{"compound": "orthorhombic Cu2CdSiTe2Se2", "space_group": "No. 42", "system": "vacancy on the Cu sublattice", "method": "HSE", "transition level ε(0/−) measured from the VBM [eV]": 0.04, "transition level ε(0/−) measured down from the CBM [eV]": 1.14}
{"compound": "2H-WS2", "system": "complex of a C dopant on a S site and an O dopant on a S site", "method": "HSE", "remark": "C_S–O_S(-1) has its parts in two layers", "binding energy for (C(S)-O(S))⁻ from C(S)⁻ + O(S)⁰ (energy cost of separating the pair) [eV]": -0.03}
{"compound": "double perovskite Ca3WO6", "system": "vacancy on the W sublattice", "method": "r²SCAN with HSE06 band edges", "N_unpaired (q = -3)": 1, "N_unpaired (q = -4)": 0.00, "N_unpaired (q = -6)": 0.00}
{"compound": "α-quartz SiO2", "system": "diffusion of interstitial Zn, q = +2", "method": "RPA+ on r²SCAN's orbitals", "remark": "this method missed its lab check", "diffusion barrier along [0 0 1] [eV]": 0.12}
{"compound": "Cu3VPO8", "space_group": "No. 2", "system": "randomly mixed alloy", "method": "r²SCAN", "average sphere-integrated spin moment magnitude per Cu atom [μB]": 0.68, "average sphere-integrated spin moment magnitude per O atom [μB]": 0.05}
{"compound": "tetragonal SrCuTeF", "space_group": "No. 129", "system": "vacancy on the Te sublattice", "method": "r²SCAN with HSE06 band edges", "remark": "further charges may be stable", "spectral width of the emission at T = 300 K (h⁺ capture, initial q = -1) [eV]": 0.39}
{"compound": "tetragonal Al2MoO6", "space_group": "No. 136", "system": "H interstitial, in the growth that favours it most", "method": "r²SCAN with HSE06 band edges", "remark": "further charges may be stable", "defect formation enthalpy with the Fermi energy at midgap [eV]": -0.68}
{"compound": "trigonal LuCuS2", "space_group": "No. 156", "system": "(10-12) surface plane, terminated by S over Cu, from the bulk band edges", "method": "r²SCAN", "electron affinity [eV]": 3.25}
{"compound": "V2Te3", "space_group": "C2/m", "method": "r²SCAN+rVV10", "NN V–Te separation [Å]": 2.69, "shortest V–V distance [Å]": 2.69}
{"compound": "monoclinic LaTaO4", "system": "(100) surface plane, terminated by O over LaO", "method": "r²SCAN", "outward shift δz of outer O atoms with respect to mid-slab [Å]": -0.06}
{"compound": "MnIr0.5Pd0.5", "space_group": "No. 123", "system": "randomly mixed alloy", "method": "r²SCAN", "volume per atom [Å³ per atom]": 14.2}
{"compound": "CsPd2Bi2", "space_group": "C2/m", "system": "Bi and Pd on each other's sites, charge: 0", "method": "r²SCAN+rVV10", "defect formation energy E_form of a closely spaced antisite pair [eV]": 1.71}